DFT results

c-elemental silicon, point defect Osᵢ, charge +1, spin 1/2, about D2d symmetry, nucleus: Si with 4 Si at 2.35 Å, 5.95 Å from the atom with the most spin, mean of 4 alike by PBEsol on HSE06 geometries (remark: sensitive to the k-mesh) => net spin on the atom (in its Voronoi cell) 0.009 electrons
4H-carborundum in P6₃mc, nearest-neighbor F_C–V_Si pair, 4H polytype, charge +1, spin 1, on the hexagonal site of Si and the quasi-cubic site of C, about Cs symmetry, nucleus: Si with 4 C at 1.83 to 1.91 Å, 1.83 Å from the atom with the most spin, mean of 2 alike, the lower in isotropic coupling's size of 2 such by DFT-HSE06 => net spin on the atom (in its Voronoi cell) 0.005 electrons, net s spin on the atom (in its PAW sphere) -0.003 electrons, net p spin on the atom (in its PAW sphere) -0.005 electrons, net d spin on the atom (in its PAW sphere) 0.007 electrons
alpha-quartz silicon(IV) oxide in P3₂21, nearest-neighbor Sn_Si–Oᵢ pair, charge +1, spin 1/2, about C1 symmetry, nucleus: Si with 4 O at 1.60 to 1.62 Å, 3.5 Å from the atom with the most spin by PBEsol on HSE06 geometries => net spin on the atom (in its Voronoi cell) 0.000 electrons
monoclinic HfO2 in P21/c, Ti on Hf's site next to interstitial H, charge 0, spin 1/2, about C1 symmetry, nucleus: Hf with 7 O at 2.04 to 2.24 Å, 3.51 Å from the atom with the most spin by PBEsol on HSE06 geometries => net spin on the atom (in its Voronoi cell) 0.004 electrons
beta-Si3N4 in P63/m, B on Si's site next to C on Si's site, charge +1, spin 1, about Cs symmetry, nucleus: Si with 4 N at 1.73 to 1.75 Å, 3.15 Å from the atom with the most spin, mean of 2 alike by DFT-HSE06 => net spin on the atom (in its Voronoi cell) 0.001 electrons, net s spin on the atom (in its PAW sphere) -0.001 electrons, net p spin on the atom (in its PAW sphere) -0.001 electrons, net d spin on the atom (in its PAW sphere) 0.001 electrons